Calculated properties

Calculations on the chlorine–aluminum complex (Cl_O–Al_Zr) in monoclinic ZrO₂ (space group P2₁/c, no. 14) (charge -1, spin 1/2, on the O site with 3 Zr at a mean 2.09 Å, about C1 symmetry, nucleus: Zr with 7 O at 2.05 to 2.30 Å, 3.29 Å from the atom with the most spin) with DD-PBE0 on HSE06 geometries yield a Voronoi atomic spin population ρ of 0.044 electrons.
With r2SCAN, we obtain for the hydrogen–hafnium complex (Hᵢ–Hf_Al) in alpha-Al₂O₃ (space group R3̄c, no. 167) (energetically preferred configuration in each charge state) (remark: not checked against measurements) a defect relaxation volume in charge state -1 at EF = E_VBM of 15.1 Å³ and an Ω_rel for q = -1 with EF at the conduction-band minimum of 7.2 Å³.
With r2SCAN ΔSCF on r2SCAN+rVV10 geometries, we obtain for an N atom (bonded to 2 C and Hf; one of 2 alike) of intact adsorbed Hf(NMe2)4 on HfO₂(001) (monoclinic, clean surface) (0.95 nm⁻² coverage) (remark: its lab check passed, but had no case like this; the surface is metastable, as it has a lower form; partly dissociated, with a bond stretched by over 18%; includes a rearrangement of the slab) a N 1s binding energy (referenced to the vacuum level of the adsorbate-free surface, calibrated to one measured line) of 402.75 eV.
Calculations on the reaction MoOCl3* → MoOCl2* + Cl* on Mo(110) precovered with 7.1 CH3 per nm² (1.12 nm² cell) with rev-vdW-DF2 (remark: this method missed its lab check on clean surfaces' barriers; the layer rearranges into a higher form than its reference, and a lower one may exist; the barrier may be too high, as the path starts above the reactants' lowest state; the saddle has no imaginary mode on a rigid slab; an earlier saddle may be higher) yield a barrier height from the adsorbed reactant to the transition state of 1.09 eV.
With PBEsol on HSE06 geometries, we obtain for the zirconium–nitrogen complex (Zr_La–N_O) in hexagonal La₂O₃ (space group P3̄m1, no. 164) (defect charge +1, S = 1/2, O position (6 × La, d_avg = 2.73 Å), ~C1 point symmetry) (remark: this charge is never the stable one) a summed spin population Σρ(La) of 0.06 electrons, a summed spin population Σρ(N) of 0.78 electrons, a summed spin population Σρ(O) of 0.18 electrons and a summed spin population Σρ(Zr) of -0.01 electrons.
With rev-vdW-DF2, we obtain for the band of the antisymmetric C-H stretch of CH3 bonded to N (the 3rd highest in wavenumber of 3 such; one mode per cell) at the reacting site after the step SiMe3(NMe2) → SiMe3* + NMe2* on β-Si₃N₄(0001) with no adsorbed species (cell covering 1.5 square nanometres) (remark: the product may have lower forms) a ⟨d⟩ of the stretching bonds of 1.107 Å.
With r2SCAN, we obtain for N trapped at a vacancy of B in HfB2 (space group P6/mmm) (N next to 2 B) a d_min(N-B) of 1.62 Å and an off-centre distance of nitrogen from the closest ideal boron site (vacated) of 0.40 Å.
Calculations on the sulfur–fluorine complex (S_N–F_N) in wurtzite GaN (space group P6₃mc, no. 186) (total magnetic moment 0 μB for q = +3 and 1 μB for q = +2, metastable configuration at q = +3) with r2SCAN (remark: one charge is never the lowest (negative U); the pair isn't bound at some charges; one vibration describes it poorly; such values missed their lab check) yield a SHR in charge state +3, from the geometry of charge state +2 of 49, an effective harmonic phonon energy of the q = +3 potential energy curve in the +3/+2 configuration coordinate diagram of 26 meV and an effective harmonic phonon energy of the q = +2 potential energy curve in the +3/+2 configuration coordinate diagram of 28 meV.